DFT results

r2SCAN predicts that La-substituted R3m InGaZnO4 (Ga-site fraction 6.25%, dopant density 7.7×10²⁰ cm⁻³) (crystal with layered Ga/Zn ordering, ordered array of neutral dopants, undoped r2SCAN cell) (remark: not checked against measurements) has an average linear lattice strain if the cell were allowed to relax of 0.496 %, a fractional change in the c lattice constant if the supercell were relaxed of 0.494 %, a relative change in lattice parameter perpendicular to c at zero stress of 0.496 %, a ratio of linear lattice strain to dopant concentration, ε/N of 6.46 Å3 and a calculated bandgap shift caused solely by the dopants' lattice strain of -0.057 eV. rev-vdW-DF2//r2SCAN+rVV10 predicts that the removal of one surface atom as GaF3(g) on GaN(10-10) whose top Ga and N atoms carry one OH and one H respectively, after adsorbing 4.1 HF per nm² (in-plane supercell area: 0.99 nm2) (remark: not checked against measurements; a rebuilt layer, which a real surface needn't reach; an upper bound) has a removal energy of the most easily removed site found, with surface species providing any ligands of 5.65 eV. HISS gives the C_{O}–V_{O} center in β-Ga2O3 (at O sites with 4 Ga neighbors (average 2.01 Å) and 3 Ga neighbors (average 1.87 Å), spin moment 0 μB in the +2 charge state and 1 μB in the +1 charge state, with the +1 charge state in a metastable structure) (remark: one charge is never the lowest (negative U); one vibration describes it poorly; the host also self-traps holes; from an extrapolated curve; such barriers missed their lab check, and real ones can be far lower) a Marcus barrier height for hole trapping at the defect with charge +1 of 0.52 eV. harmonic transition-state theory on RPBE//rev-vdW-DF2 gives SiF(a) + H(a) → HF(a) + Si(a) on Rh(100) a log10 of the site-normalized forward rate constant in s⁻¹ at unit coverages, 200 °C of -9.6, a log10 of the site-normalized forward rate constant in s⁻¹ at unit coverages, 300 °C of -5.6, a log10 of the site-normalized forward rate constant in s⁻¹ at unit coverages, 400 °C of -2.8 and a log10 of the reverse reaction rate per site in s⁻¹ at unit coverages and 300 °C of 8.7. TASK gives an N vacancy with added H near the interface of Al2O3 on GaN(0001) (0.9 Å into the GaN from interface 2, the N face, (000-1), of GaN against Al2O3) (remark: one site in one model; the passivant doesn't stay bonded at the defect; an unsure charge correction; the same calculation in HSE06 missed its lab check) a +4/+2 CTL relative to the GaN VBM of 0.27 eV and a +2/0 CTL relative to the GaN VBM of 2.21 eV. HISS predicts that an intact Al-O bond near the interface of a-Al2O3 on SnO(001) (1.5 Å into the amorphous Al2O3 from interface 1, total charge 0, reaction: Al-O + H2 → Al-H + H-O) (remark: one path at one site in one model; not checked against measurements) has an activation energy of the forward reaction of 0.47 eV, an energy of the transition state relative to the final state of 0.69 eV and an energy difference between final and initial states, E_f − Ei of -0.22 eV. DD-PBE0 on HSE06 geometries gives the O_{P}–H_{i} center in InP (charge +1, spin 1/2, about C3v symmetry, nucleus: In with 1 O at 2.39 Å, 3 P at 2.52 to 2.55 Å and 1 H at 2.70 Å, 2.7 Å from the atom with the most spin, mean of 3 alike) (remark: this charge is never the stable one; the isotropic part lacks core polarization) an isotropic part of the ¹¹⁵In hyperfine interaction of 43.8 MHz and a ¹¹⁵In anisotropic HF coupling A_aniso (A∥ = A_iso + 2A_aniso) of 11.6 MHz. r2SCAN gives wurtzite GaN with Mg on 16.7% of the cation sites and Zr on 16.7% of the cation sites ((0001) film at +2% biaxial strain, one quasi-random Ga32Mg8Zr8N48 cell, lowest unconstrained path found for polarization reversal in 48 formula units) (remark: not checked against measurements) a polarization reversal barrier of 74.8 meV per formula unit. HSE06 gives Ca on Al's site next to Cl on O's site in alpha-Al2O3 (R-3c) (charge +1, spin 1/2, about C1 symmetry, nucleus: Al with 6 O at 1.80 to 2.04 Å, 2.01 Å from the atom with the most spin) (remark: the isotropic part lacks core polarization) a principal ²⁷Al hyperfine coupling of smallest magnitude of -12.4 MHz, an intermediate-magnitude principal value of the ²⁷Al hyperfine tensor of -13.7 MHz and a largest-magnitude principal component of A(²⁷Al) of -14.8 MHz. RPBE-D3//r2SCAN+rVV10 gives aniline adsorbed on fluorinated bixbyite In2O3(111), with 10.1 F per nm² (associative (non-dissociative) adsorption at 0.56 nm⁻²) (remark: not checked against measurements; one of several forms of this termination; a bond of the surface opens) an electronic adsorption energy ΔE_ads, exothermic negative of -1.48 eV. HSE06 on r2SCAN geometries gives As on Si's site at the Si core of the basal 90° Shockley partial in hexagonal CSi (#186) (4H polytype, Burgers vector 1/3⟨1-100⟩, line along ⟨11-20⟩, glide plane (0001), core structure: glide set, with the single-period reconstruction, one defect per 12.3 Å of line) (remark: the same calculation in r2SCAN missed its lab check in Si) a segregation energy to the dislocation with EF at VBM + 0.76 eV, sign chosen so that positive means attraction of 0.82 eV and a segregation energy to the dislocation with EF at VBM + 2.61 eV, sign chosen so that positive means attraction of 2.18 eV. r2SCAN molecular dynamics gives the recoil ejection of RuCl from the surface of ruthenium (0001) (clean starting surface, added chlorine coverage 5.3 nm⁻²) (kick along the outward normal to the group fragment of 1 Ru and 1 Cl as a whole with ligands that it shared with its neighbours, which has 9 Ru-Ru and 2 Cl-Ru bonds to the surface and whose Ru lies 1.96 Å below the highest atom, 0.76 nm² cell at 0 K, one trajectory after a recoil of 9.321 eV) a rise of the fragment of 1 Ru and 1 Cl (at 15.41 fs) of 0.54 Å, a rise of the fragment of 1 Ru and 1 Cl (at 31.72 fs) of 1.06 Å, a rise of the fragment of 1 Ru and 1 Cl (at 49.36 fs) of 1.57 Å, a rise of the fragment of 1 Ru and 1 Cl (at 69.58 fs) of 2.08 Å, a rise of the fragment of 1 Ru and 1 Cl (at 91.24 fs) of 2.55 Å and a rise of the fragment of 1 Ru and 1 Cl (at 118.25 fs) of 3.03 Å. r2SCAN+rVV10 predicts that (001)-oriented tetragonal P4mm BaTiO3 sandwiched between SrO-terminated SrRuO3(001) (bottom) and Al(001) (top), with the electrodes shorted (film 17 cation planes thick, TiO2-terminated, cubic perovskite SrRuO3 and fcc Al both strained to fit the film, abrupt interfaces and a single domain, polarized downward) (remark: not checked against measurements; an electrode reconstructed; carriers spilled into the film in r2SCAN+rVV10, so barriers and fields reflect a pinned band edge, not the interface) has a zero-field out-of-plane polarisation of the structure at the centre of the film of 37.6 μC/cm2. HISS predicts that the V_{N}–V_{Si} center in β-N4Si3 (N sublattice position coordinated by 3 Si atoms, mean separation 1.74 Å, total spin magnetization 0 μB (charge state -1), 1 μB (charge state -2), metastable state of the -2 defect) (remark: a lower electronic state was found; one charge is never the lowest (negative U); the carrier moves to other atoms on the way, and a lower barrier may exist; one vibration describes it poorly; such barriers missed their lab check, and real ones can be far lower) has a classical electron trapping barrier from configuration-coordinate potential energy curves, defect charge -1 before capture of 0.01 eV and a ΔEb for e⁻ capture (Marcus), initial charge state -1 of 0.01 eV. r2SCAN+rVV10 gives the reaction Ca-O + NH3 → Ca-NH2 + H-O of one molecule with one Ca-O bond in glassy CaMgSi2O6 (at one 2.38 Å bond picked for a low transition state, with the attacked Ca bonded to 5 O, and the leaving O to 1 Si and 3 Ca at angles of 112°, 118° and 136° to the bond, with the molecule beside it, before it reacts) (remark: a learned potential made the glass; other bonds change too) a Bader charge on the attacked Ca atom of 1.64 e, a partial charge (Bader) on the leaving O of -1.57 e, a Bader charge on the N atom of the molecule of -1.43 e and a transferred-H Bader charge of 0.50 e. r2SCAN+rVV10 gives tetragonal P42/nmc Hf0.75Zr0.25O2 with Ba substituting 6.25% of the cation sites and charge-compensating vacancies on 3.12% of the O sites (no applied stress, one SQS realization with cell contents Hf23Zr7Ba2O62) (remark: the tetragonal cell is distorted, and is tetragonal only on average) an effective CN of Ba of 7.4, a mean Ba bond length of 2.609 Å, an effective CN of Hf of 6.7, a mean Hf bond length of 2.137 Å, an effective CN of Zr of 6.5 and a mean Zr bond length of 2.138 Å. r2SCAN gives one impact of a neutral 5 eV F atom on Si(100)-(2×1), with one F on each dimer atom (incident along the normal, on a line that passes 1.31 Å from Si 2.5 Å below the top and 0.63 Å from Si 3.9 Å below the top, slab at 0 K, at the moment of the greatest force on the projectile) (remark: not checked against measurements; one trajectory, not a mean) a relative potential energy (reference: substrate at rest, projectile far from the surface) of -0.01 eV. PBEsol gives Au_{i} diffusion in sinoite (N2OSi2) (path: the lowest for long-range travel along one line, charge +1) (remark: not checked against measurements) an activation barrier for hopping of 0.55 eV, a ΔVm (> 0 if the migration barrier rises under compression) of 6.3 Å3, a biaxial strain sensitivity of the activation energy for migration, (001) plane, tension positive of -109 meV/% and a slope of the hopping barrier versus tensile strain for uniaxial loading along [100] of -11 meV/%. RPBE//r2SCAN+rVV10 predicts that the etch step *Al + *NH2 + HBr(g) → *Al-Br + NH3(g) (HBr turning NH2 into NH3; once the site has reacted with 1 HBr) on AlN(10-10), with one F on each top Al and one H on each top N (0.93 nm² cell) (remark: not checked against measurements; includes the relief of any strain from the step before; the reference surface relaxed to a lower form) has an overall reaction energy (isolated reactants to isolated products) of 0.61 eV and a relative energy of the adsorbed product state (separated reactants = 0) of 3.18 eV. LDA gives polar orthorhombic (Pca21) Hf0.5Zr0.5O2 with La on 6.25% of the cation sites and Ta on 6.25% of the cation sites (clamped to the polar phase's (001) plane at 0% biaxial strain, in its own lowest orientation, one quasi-random Hf14Zr14La2Ta2O64 cell) (remark: not checked against measurements) a smallest of the three pseudocubic lattice parameters of 5.035 Å, a second-longest pseudocubic lattice parameter of 5.050 Å and a longest pseudocubic lattice parameter of 5.216 Å. r2SCAN on r2SCAN+rVV10 geometries predicts that an O atom (in CrHO3; bonded to H and Cr; accepting an H bond from O, donating an H bond to O) of the adsorbed product of the step O-CrO2Cl* + H2O → O-CrO2(OH)* + HCl (earlier: CrO2Cl2 binds at O-H and loses Cl as HCl) on (101) face of alpha-cristobalite SiO2 carrying 4.9 hydroxyls per square nanometre as single silanols (coverage = 0.61/nm2) (remark: the product may have lower forms; less sure, as electrons probably drifted into a level that the hole pulls down) has a Bader charge on core-ionised O, counting the hole's positive charge of -0.73 e and an extra electrons in the adsorbate's Bader volumes with the core hole relative to the ground state (overestimate of charge transfer) of 0.26. HSE06 on r2SCAN geometries gives a Zn atom (bonded to 4 O at 1.93 to 2.02 Å) in amorphous mixed oxide of indium, gallium and zinc in the atomic proportions 2:3:1 (quenched structure 5, no defects) (remark: such values missed their lab check; a learned potential made the glass) a ⁶⁷Zn quadrupole coupling constant (C_Q) of -11.3 MHz. transition-state theory on rev-vdW-DF2//r2SCAN+rVV10 predicts that the etch step (*Ge)GeH(OH)2 → *GeH + Ge(OH)2(g) (Ge(OH)2 leaving) on Ge(111):H (1 H per top Ge) (lateral cell size: 1.25 nm²) (remark: r2SCAN+rVV10 missed its lab check on barriers) has a log10 rate constant for passage through the transition state (s⁻¹, T = 25 °C) of -14.1, a log10 rate constant for passage through the transition state (s⁻¹, T = 250 °C) of -2.2 and a log10 rate constant for passage through the transition state (s⁻¹, T = 600 °C) of 4.1. RPBE//rev-vdW-DF2 predicts that the surface step TiCl4* + H* → TiCl3* + HCl* on the Al-terminated Al3Ti(110) surface carrying 17.1 preadsorbed H per nm² (periodic surface cell of 1.4 square nanometres) (remark: the barrier may be far too high, as the path may not begin at the reactant's lowest pose; the surface itself rearranges; the layer rearranges into a higher form than its reference, and a lower one may exist; the search may have missed a lower arrangement of the layer; it binds differently on the clean surface) has a ΔETS relative to the clean surface (gas-phase reference for both) of 1.92 eV.